Computed values

crystal  space group  case  functional  WF [eV]
N₃NbTi₂ (001)  I4/mmm, No. 139  6.5 Å thick  revPBE  2.9